Simulation summary

According to rev-vdW-DF2, H2O adsorbed on Ru(0001) (remark: this method missed its lab check) has a ΔE_ads (negative for stable adsorption) of -0.61 eV.
According to r2SCAN+rVV10, HfCl4 adsorbed on fluorinated wurtzite ZnO(0001), with 5.6 bridging F per nm² (undissociated, 0.92 molecules/nm²) (remark: not checked against measurements; the slab has an unscreened polarization field; a bond of the surface opens) has a binding energy to the surface (negative if bound) of -2.99 eV.
According to rev-vdW-DF2//r2SCAN+rVV10, AlMe3 adsorbed on fluorinated hexagonal La2O3(0001), with 15.0 F per nm² (undissociated, 0.83 molecules/nm²) (remark: not checked against measurements; one of several forms of this termination; counts from the monomer, though the vapour can be largely dimers; the surface is metastable, as it has a lower form) has a binding energy to the surface (negative if bound) of -1.14 eV.
According to rev-vdW-DF2//r2SCAN+rVV10, aniline adsorbed on a free monolayer of WSe2 (undissociated, 0.66 molecules/nm²) (remark: not checked against measurements) has a binding energy to the surface (negative if bound) of -0.56 eV.
According to HSE06-D3//r2SCAN+rVV10, AlMe2Cl adsorbed on bare monoclinic HfO2(001) (coverage 0.95 per nm², intact) (remark: not checked against measurements; counts from the monomer, though the vapour can be largely dimers; the surface is metastable, as it has a lower form; a bond of the surface opens) has a binding energy to the surface (negative if bound) of -3.56 eV.
At the ωB97M-V//r2SCAN+rVV10 level, atomic N adsorbed on α-quartz SiO2(0001) with 9.7 geminal silanols per nm² (coverage of 0.70 nm⁻²) (remark: the same calculation in r2SCAN+rVV10 missed its lab check; at best metastable, as a reacted form is lower in r2SCAN+rVV10) shows a binding energy to the surface (negative if bound) of -0.10 eV and an E(adsorbate/surface) − E(surface) − ½E(N2) of 4.91 eV.
At the r2SCAN+rVV10//rev-vdW-DF2 level, Mo(C6H6)2 adsorbed on Mo(110) precovered with 9.1 NH per nm² (1.75 nm² cell) (remark: the same calculation in rev-vdW-DF2 missed its lab check on clean surfaces; the layer rearranges into a higher form than its reference, and a lower one may exist) shows a ΔE_ads (negative for stable adsorption) of -1.71 eV and a change in adsorption energy relative to the clean surface (positive = weaker binding) of 0.56 eV.
According to rev-vdW-DF2//r2SCAN+rVV10, NH3 on Ge(111) terminated by one H atom per surface Ge atom (undissociated, 0.80 molecules/nm²) (remark: not checked against measurements) has a binding energy to the surface (negative if bound) of -0.13 eV.
At the RPBE-D3//r2SCAN+rVV10 level, SiMe3(NHSiMe3) adsorbed on hydroxylated anatase TiO2(001), with 4.7 terminal OH per nm² (undissociated, 0.78 molecules/nm²) (remark: not checked against measurements; the real surface's reconstruction is left out) shows a binding energy to the surface (negative if bound) of -1.09 eV.
At the RPA@PBEsol//r2SCAN+rVV10 level, adsorbed CO on clean TiN(100) (undissociated, 0.86 molecules/nm²) (remark: not checked against measurements; the program warned about an electronic state) shows a binding energy to the surface (negative if bound) of -0.42 eV.
At the optB88-vdW//rev-vdW-DF2 level, H2 adsorbed on the N-precovered (13.8 nm⁻²), Al/Sc-terminated Al3Sc(111) surface (1.16 nm² surface supercell) (remark: the same calculation in rev-vdW-DF2 missed its lab check on clean surfaces; the surface itself rearranges; the layer rearranges into a lower form than its reference; the layer is metastable) shows a ΔE_ads (negative for stable adsorption) of -0.10 eV.
According to rev-vdW-DF2, Al(CH3)Cl2 adspecies on the Al termination of Al3Ti(110) (remark: this method missed its lab check) has a ΔE_ads (negative for stable adsorption) of -1.77 eV and a formation energy referenced to solid Al and gas-phase CH4, HCl and H2 of -3.30 eV.
According to optB88-vdW//rev-vdW-DF2, CH3NCH2 adsorbed on W(110) (remark: the same calculation in rev-vdW-DF2 missed its lab check) has a ΔE_ads (negative for stable adsorption) of -2.71 eV and a formation energy referenced to gas-phase CH4, NH3 and H2 of 0.34 eV.
At the rev-vdW-DF2 level, the Co(2,4-pentanedionate)2 surface species on (0001)-oriented cobalt (acac: acetylacetonate) (remark: this method missed its lab check) shows a ΔE_ads (negative for stable adsorption) of -2.58 eV and a formation energy referenced to solid Co and gas-phase CH4, H2O and H2 of 8.81 eV.
At the RPBE//rev-vdW-DF2 level, the CO2 adsorbate on a tetragonal MoSi2(112) slab with Si termination and a pre-existing O adlayer of 7.3 atoms nm⁻² (1.24 nm² surface supercell) (remark: the same calculation in rev-vdW-DF2 missed its lab check on clean surfaces; the surface itself rearranges; the layer rearranges into a lower form than its reference; the layer has a lower arrangement that the search missed; may include a further rebuilding of the surface) shows a ΔE_ads (negative for stable adsorption) of -0.96 eV and a change in adsorption energy relative to the clean surface (positive = weaker binding) of -0.85 eV.
According to HSE06-D3//r2SCAN+rVV10, SiH3(NMe2) adsorbed on bare β-Ga2O3(010) (undissociated, 0.73 molecules/nm²) (remark: not checked against measurements; the surface is metastable, as it has a lower form; at best metastable, as a reacted form is lower in r2SCAN+rVV10) has a binding energy to the surface (negative if bound) of -2.58 eV.